formula, system, functional, shortest bond from adsorbate C to surface Ru [Å]
"2,2,6,6-tetramethyl-3,5-heptanedione (enol) adsorbed on bare Ru(0001)", "coverage 0.63 per nm², intact", vdW-DF2, 2.22
aniline adsorbed on bare RuAl(110), "coverage 1.00 per nm², intact", rev-vdW-DF2, 2.20